Simulation summary

compound  symmetry  case  theory  remark  surface energy [J/m2]
Zn2Ga2Te3  I41/amd  (103) surface  r2SCAN+rVV10  -  0.57
tetragonal Cs2PbGe  I-4c2, No. 120  (110) slab  DFT (r2SCAN)  -  0.22
orthorhombic Rb3Au7  Cmmm, No. 65  (110) slab, different surface termination  DFT (r2SCAN)  -  0.41
orthorhombic Ga2Al5P5S3  Pmc2_1, No. 26  (100) slab  DFT (r2SCAN)  -  0.58
tetragonal Cs3LiZnSe2I2  I-4m2, No. 119  (107) slab  DFT (r2SCAN)  -  0.20
rhombohedral ordered LiIn0.5Al0.5  R-3m, No. 166  (01-15) slab  DFT (r2SCAN)  -  0.65
hexagonal HgCd2  P6_3/mmc, No. 194  (11-21) slab  r2SCAN+rVV10  -  0.67
tetragonal KSrLa3Te10  I4mm, No. 107  (114) slab  r2SCAN+rVV10  -  0.50
orthorhombic TlTaS3  Pnma, No. 62  (102) slab  r2SCAN+rVV10  -  0.34
orthorhombic AgHg2PO4  Pbam, No. 55  (110) slab  DFT (r2SCAN)  -  0.43
Mg3HgCd2Sb12  C2  (51-2) surface  r2SCAN+rVV10  may be polar  0.52
orthorhombic SF4  Fdd2, No. 43  (331) slab  r2SCAN+rVV10  -  0.09